DFT results

Formula  Space group  Functional  Lattice thermal conductivity in its best direction at 300 K by the Boltzmann equation in r2SCAN [W/(m K)]
cubic Rh2MgS4  Fd-3m, no. 227  r2SCAN  24.26
BaSn3O4  P-62c  r2SCAN  6.88